crystal, space group, system, method, remark, result
HfZr3V4Ge4, I4mm, -, AM05, -, D(E) averaged from about 0.4 eV below to about 0.4 eV above E_F 0.505 states/eV per atom
Hf2 S1 Se4 Te3 Zr2, Pm, -, optPBE-vdW, -, D(E) averaged from about 0.4 eV below to about 0.4 eV above E_F 0.208 states/eV per atom
AlBiSe2, C2/c, -, SCAN+rVV10, -, D(E) averaged from about 0.4 eV below to about 0.4 eV above E_F 0.122 states/eV per atom
Al3 Cu1 La1, Fmm2, -, DFT-r2SCAN, -, D(E) averaged from about 0.4 eV below to about 0.4 eV above E_F 0.283 states/eV per atom; frequency of the highest optical mode at Γ in the computed cell 331.6 cm⁻¹
Hf3Nb5Ru4, I4/mmm, "+2% uniaxial strain along [001], other dimensions held", r2SCAN+D3(BJ)-ATM+SOC, -, D(E) averaged from about 0.4 eV below to about 0.4 eV above E_F 0.701 states/eV per atom; ΔE vs. the undeformed cell 4.551 meV/atom; uniaxial stress σ (positive in tension) 4.312 GPa
Al4 Au1 Ca2 Pt5, Cmmm, +1.5% [001] uniaxial strain, r2SCAN-L, doubtful, D(E) averaged from about 0.4 eV below to about 0.4 eV above E_F 0.318 states/eV per atom; ΔE vs. the undeformed cell 2.660 meV/atom
Ag1 Al2 Co2, Cm, -, DFT-PBEsol, -, D(E) averaged from about 0.4 eV below to about 0.4 eV above E_F 0.849 states/eV per atom; electron spin polarization in an energy window around E_F -39.02 %; largest atomic spin magnetic moment 1.134 μB
BaCa3Sn2Bi2, Fmmm, -, DFT-HSE06, -, D(E) averaged from about 0.4 eV below to about 0.4 eV above E_F 0.404 states/eV per atom; frequency of the highest optical mode at Γ in the computed cell 171.4 cm⁻¹
Zr4Hf4SiGe3, I4mm, on the lattice of Zr4Ti4SiGe3, DFT-r2SCAN, -, D(E) averaged from about 0.4 eV below to about 0.4 eV above E_F 0.583 states/eV per atom
Cu1 In6 Ni2 Pd3, R-3, lattice parameters set to Pd3CuAu2In6 values, DFT-HSE06, -, D(E) averaged from about 0.4 eV below to about 0.4 eV above E_F 0.358 states/eV per atom
CsCl-type ScRu, -, -, OFR2, -, D(E) averaged from about 0.4 eV below to about 0.4 eV above E_F 0.925 states/eV per atom
Al1 Cd1 Ir2, Cmmm, -, DFT-HSE06, -, D(E) averaged from about 0.4 eV below to about 0.4 eV above E_F 0.234 states/eV per atom